According to r²SCAN+rVV10, MgGa2GeSb4 (space group I-42m) has a net magnetic moment of 0.0 μB per atom. According to r2SCAN, GdMnFeO5 (space group Pbam) has a net magnetic moment of 0.6 μB per atom.